With crystal optics for second-harmonic generation (r²SCAN's bands, shifted to HSE06's gap), we obtain for Na3HfNbSi3O12 (Cc) (wavelength: 1064) a birefringence at 1064 nm of 0.022 and a shortest phase-matched harmonic of 647 nm.